Calculated properties

cadmium arsenide CdAs2 (I4122, tetragonal)
functional: DFT-PBEsol
calculated largest gap near EF: 0.273 eV
calculated energy of the lowest unoccupied state relative to the highest occupied state: 0.273 eV
lab value: band gap = 1.0 eV (298 K)

rubidium technetium chloride Rb2TcCl6 (Fm-3m, cubic), neutral vacant Cl site (VCl), 36-atom cell, μi = μi(pure element)
functional: r2SCAN+SOC
formation energy E_f: 2.0 eV